DFT results

r2SCAN+rVV10 predicts that a Ta$_{2}$C(10$\bar{1}$0)/Ba$_{2}$TiO$_{4}$(010) stack has a shortest interfacial contact distance of 1.99 Å and an interface dipole of 3.11 eV.